Crystal	Symmetry	System	Method	RMS displacement of Au along one axis at 298 K (r2SCAN) [Å]
lanthanum gold silicide (LaAu₂Si₂)	I4/mmm	element: Au	r2SCAN, harmonic	0.101
Ba2LaAuO4(O2)	Pc	-	r2SCAN, harmonic	0.084
lanthanum gold oxide (LaAuO₃)	Pbcm	element: Au	r2SCAN, harmonic	0.068